Simulation summary

Task: estimate the DFT (PBEsol) result for GaSbBP3 (P3m1).
Answer: formation enthalpy 0.09 eV per atom